compound & symmetry & theory & incompressibility [GPa] \\
\hline
Ti$_6$Zn$_2$AlIn$_3$ & I4mm, tetragonal & SevenNet-l3i5 (machine-learned potential) & 109 \\
RbGeSbBr$_6$ & P312, trigonal & SevenNet-l3i5 (machine-learned potential) & 10 \\
CsK$_2$TlCl$_4$ & P2/m, monoclinic & HSE06 & 16 \\
Sc$_2$CuAl & P4/mmm, tetragonal & HSE06 & 84 \\